W$_{2}$Pt$_{4}$Ni$_{3}$ (100) [C2/m], film thickness 8.1 Å by WC -> calculated E$_{g}$ 0.00 eV
Mg$_{3}$PdGa$_{2}$Al$_{3}$ [P-62m] by hybrid DFT (HSE06) -> calculated E$_{g}$ 0.00 eV
Mo$_{2}$SSe$_{2}$Te [Cm] by r²SCAN+D3(BJ) -> calculated E$_{g}$ 0.92 eV
Sc$_{4}$SiPS$_{2}$ (100) [I-4m2], film thickness 7.9 Å by hybrid DFT (HSE06) -> calculated E$_{g}$ 0.00 eV
Te2Se [R3m], sheet, 2 layers by DFT-LDA -> calculated E$_{g}$ 0.36 eV
Mn$_{3}$Fe$_{5}$ [Pmm2] by LDA (VWN) -> calculated E$_{g}$ 0.00 eV
Zr$_{2}$VCo$_{3}$ [R-3m] by PBEsol+SOC -> calculated E$_{g}$ 0.00 eV
Po$_{2}$Bi$_{2}$Se [C2/m] by B3PW91 -> calculated E$_{g}$ 0.25 eV